Simulation summary

h-BN (P63/mmc), Be on B's site next to C on N's site, at the measured lattice, charge 0, spin 1, about C2v symmetry | HSE06 (remark: the ground state is unsure) | combined contribution of all boron atoms to the net spin magnetisation 0.15 electrons | combined contribution of all beryllium atoms to the net spin magnetisation 0.18 electrons | combined contribution of all carbon atoms to the net spin magnetisation 1.26 electrons | combined contribution of all nitrogen atoms to the net spin magnetisation 0.41 electrons
4H-SiC, Be-B pair (Be_Si–B_Si), 4H polytype, charge 0, spin 1/2, on the hexagonal site of Si and the hexagonal site of Si, about C1 symmetry | PBEsol on HSE06 geometries (remark: the cell is far too small for this state) | combined contribution of all boron atoms to the net spin magnetisation 0.00 electrons | combined contribution of all beryllium atoms to the net spin magnetisation 0.01 electrons | combined contribution of all carbon atoms to the net spin magnetisation 0.90 electrons | combined contribution of all silicon atoms to the net spin magnetisation 0.08 electrons
rock-salt MgO, Li-B pair (Li_Mg–B_Mg), charge -1, spin 1/2, about Cs symmetry | DD-PBE0 on HSE06 geometries | combined contribution of all boron atoms to the net spin magnetisation 0.67 electrons | combined contribution of all lithium atoms to the net spin magnetisation 0.00 electrons | combined contribution of all magnesium atoms to the net spin magnetisation 0.04 electrons | combined contribution of all oxygen atoms to the net spin magnetisation 0.28 electrons